Computed values

TaNiCu2 (P4/mmm) by HISS -> B_0 186 GPa
SrYB2O6 (R-3) by HISS -> cell volume per atom 13.2 Å³/atom
ScHfSn (P4/nmm) by PET-OMat-S (machine-learned potential) -> cell volume per atom 23.4 Å³/atom
Ba2AgO2F (R-3m) by GW (G0W0@r²SCAN) -> computed band-gap energy 4.06 eV
CuHg2InS4 (Cm) by PBEsol -> theoretical density 6.411 g/cm^3, average nearest-neighbor distance 2.387 Å, a 14.94 Å, cell length b 4.004 Å, c 6.905 Å, ∠(a, c) of the conventional cell 117.4 °
InGa6P7 (Imm2) by HSE06 -> computed direct gap E_g,dir 2.165 eV
Ti3Sn (Pm-3m) by HSE06 -> frequency of the lowest Γ-point optical mode (negative values denote imaginary frequencies) 124.1 cm-1
wurtzite beryllium selenide by r²SCANh -> computed band-gap energy 4.28 eV; vs lab value: BeSe (F-43m): band gap 4.0 eV
CdAlSbSe (R3m) by PET-MAD-S 1.6 (machine-learned potential) -> cell volume per atom 29.1 Å³/atom
Tl4H3F (I4/mmm), on the lattice of K4H3F by r2SCAN -> D(E) averaged from about 0.2 eV below to about 0.2 eV above E_F 0.124 states/eV per atom
Zr2As (I4/mmm), at 4 GPa by LDA -> computed band-gap energy 0.00 eV
Y2AgF8 (C2/m), lattice fixed to that of La2AgF8 by HSE06 -> computed band-gap energy 0.00 eV